Sc4C3N (space group #221) by DFT-PBEsol -> near-Fermi-level density of states (DOS, window half-width ≈ 0.2 eV) 0.585 states/eV per atom
GdYV2O8 (space group I-4m2) by DFT-PBE -> density ρ 4.763 g/cc, avg. NN distance rNN 1.824 Å, lattice parameter along the a axis 7.235 Å, unit cell dimension c 6.341 Å, avg. NN distance at the Y site (8 neighbors) 2.393 Å
hafnium(IV) telluride (HfTe2), freestanding sheet by DFT (LDA) -> lowest optical-branch frequency at the BZ center (negative for an imaginary mode) 103.0 1/cm
L12 PdAu3 (space group #221), +3% strain applied along the [001] axis by PET-OMat-S (machine-learned potential) -> average volume per atom 17.3 Å3/atom